{"compound": "nickel silicide (NiSi)", "space_group": "Pnma", "system": "P interstitial migration, in its equilibrium configuration P kicks out a host Si atom and occupies its site", "method": "r²SCAN", "remark": "not checked against measurements; the lowest interstitial has a host atom off its site, which may take a high barrier to reach; in the undisturbed crystal it would dissolve less, bind to vacancies much more strongly and perhaps move faster; reaching this path from the most stable site may cost more", "Em in the (001) plane (w/o ZPE) [eV]": 1.85, "energy barrier to diffusion parallel to the (001) plane including zero-point vibrational energy [eV]": 1.84}
{"compound": "titanium aluminum carbide (Ti2AlC)", "space_group": "P6_3/mmc", "system": "F interstitial migration", "method": "PBEsol on rescaled r2SCAN geometries", "remark": "not checked against measurements", "Em in the (001) plane (w/o ZPE) [eV]": 1.01, "energy barrier to diffusion parallel to the (001) plane with zero-point vibrational energy from r2SCAN [eV]": 1.01}